Computed values

[HSE06] Rb2Zn3Mo6O16 (P-3m1): calculated electronic band gap = 2.82 eV
[r²SCAN] SnKPS₄ (#4): E_form = -0.74 eV/atom
[HSE06] MgGdLiSiO₄F₂ (#142) (remark: the magnetic order is undecided): site magnetic moment (max.) = 6.88 μB, saturation magnetic polarisation J_s = 0.00 T, energetic preference for ferromagnetism over the lowest-lying alternative ordering = 0.0 meV per magnetic atom
[r²SCAN] U2Zr6P9 (P-31m): K_0 = 102 GPa